| compound | symmetry | method | remark | lowest zone-center optical phonon frequency (negative if imaginary) [cm⁻¹] |
|---|---|---|---|---|
| CsTlSnF<sub>6</sub> | P312, No. 149 | SevenNet-l3i5 (machine-learned potential) | - | -26.11 |
| ordered Sn<sub>0.5</sub>Si<sub>2.5</sub>N<sub>4</sub> | F-43m, No. 216 | GFN1-xTB (tight binding) | - | 169.4 |
| FeBi<sub>3</sub>O<sub>7</sub> | C222<sub>1</sub>, No. 20 | MACE-MPA-0 (machine-learned potential) | not the ground state | -167.6 |
| Pd<sub>6</sub>AuLi | P4/mmm, No. 123 | PET-MAD-S 1.6 (machine-learned potential) | - | 86.03 |
| CmPt<sub>2</sub> | Fd-3m, No. 227 | LDA | - | 44.35 |
| CsHI<sub>2</sub> | I4/mcm, No. 140 | SevenNet-0 (machine-learned potential) | - | -799.3 |
| Mg<sub>3</sub>AsCl<sub>3</sub> | Pm, No. 6 | PET-OMAD-S (machine-learned potential) | - | 52.44 |
| Cu<sub>7</sub>Pb | Fm-3m, No. 225 | GFN1-xTB (tight binding) | - | 31.08 |